wurtzite beryllium selenide (#186) | rev-vdW-DF2 | energy relative to the zinc blende structure 7.32 meV/atom
WMo3Se8 (P-6m2), -1.5% uniaxial strain along [11-20] | GFN1-xTB (tight binding) (remark: doubtful: it relaxed to a cell whose proportions differ from the given one's by over 8%; without LO-TO splitting) | top optical phonon 304 cm⁻¹